Computed values

Within r2SCAN with HSE06 band edges, a F dopant on an O site in Ag1 Cu1 O2 (C2/m) is found to have a ZPL (h⁺ capture at q = 0) of 0.49 eV, a Franck-Condon shift dFC for capture of a hole by a center of charge 0 of 0.09 eV, a photoluminescence peak energy for radiative recombination of a valence-band hole with the defect in charge state 0 of 0.40 eV and an emission linewidth at 300 K for hole capture by the 0 charge state of 0.16 eV.

The (010) surface of calcium titanate (Cmcm) (terminated by O over Ti2O2, from the bulk band edges) was studied in r²SCAN, where its electron affinity χ equals 4.16 eV.

A C dopant on an O site in silver(III) oxide (Fdd2) (Wyckoff position 16b (0.02, 0.33, 0.12), chemical potentials fixed by the host's decomposition products) was studied in r2SCAN with HSE06 band edges, where its formation energy (charge +2, Fermi level at VBM) equals 3.87 eV, its formation energy (charge +1, Fermi level at VBM) equals 4.98 eV, its formation energy (charge -1, Fermi level at VBM) equals 7.80 eV and its formation energy (charge -2, Fermi level at VBM) equals 10.00 eV.

Within r2SCAN with HSE06 band edges, Ho on Bi's site in BiCuPdSe3 (P212121) (in the growth that favours it most) is found to have a formation energy (charge 0, Fermi level at VBM) of 1.16 eV.

Within HSE, the (010) surface of M-yttrium tantalate (C2/c) (terminated by 2 O over Y, from the bulk band edges) is found to have an IP of 8.60 eV.

Fe1 Si1 Zr1 (Pnma) was studied in r²SCAN, where its Fe–Si nearest-neighbor distance equals 2.41 Å and its Zr–Si nearest-neighbor distance equals 2.71 Å.

Within r2SCAN with HSE06 band edges, an O self-interstitial in Ba2 Ga1 Nb1 O6 (Fm-3m) (in the growth environment that most promotes this defect) (remark: further charges may be stable) is found to have a defect formation enthalpy with the Fermi energy at midgap of 3.21 eV.

The (0001) surface of cobalt titanate (R-3) (terminated by Co over 3 O) was studied in r2SCAN+U, where its calculated band gap at the surface equals 2.88 eV.

Within r2SCAN on a learned potential's paths, Li_i diffusion in lithium oxide (Fm-3m) (ion charge: 1, path: the easiest) is found to have a migration barrier of 0.57 eV.

Mg on La's site in fergusonite LaNbO4 (C2/c) was studied in DD-RSH-CAM, where its ε(+2/+3) − Ev equals 1.07 eV and its Ec − ε(+2/+3) equals 5.51 eV.

Within r2SCAN with HSE06 band edges, N on Ge's site in GeSi3 (P-4m2) is found to have a number of unpaired electrons in the +1 charge state of 0.00, a number of unpaired electrons in the 0 charge state of 1 and a number of unpaired electrons in the -1 charge state of 0.00.

Within r2SCAN with HSE06 band edges, a Cl dopant on an O site in Au1 I4 K1 O12 (C2) (Wyckoff 4c, x = 0.12, y = 0.82, z = 0.4) is found to have an ε(0/+1) − Ev of 2.62 eV, an Ec − ε(0/+1) of 1.11 eV, an ε(-1/0) − Ev of 2.91 eV and an Ec − ε(-1/0) of 0.83 eV.

The (001) surface of BaSr3Ir (P21) (ending in BaSr over Ir) was studied in r2SCAN+rVV10, where its surface energy per unit area equals 0.34 J/m^2.

Within r2SCAN+rVV10 with HSE06 band edges, a Te antisite on the Se site in Mo1 Se2 Te2 W1 (P-6m2) (in the growth environment that most promotes this defect) is found to have a defect formation enthalpy with the Fermi energy at midgap of -0.04 eV.

Within r²SCAN, the (001) surface of Ag1 Ba2 In4 Pd3 (P-4m2) (terminated by half a layer of Ba over In) is found to have a work function of 2.30 eV.

He_i diffusion in polar orthorhombic hafnium oxide (charge state 0) was studied in HSE (remark: this method missed its lab check), where its ΔEm ([0 0 1] direction) equals 1.42 eV.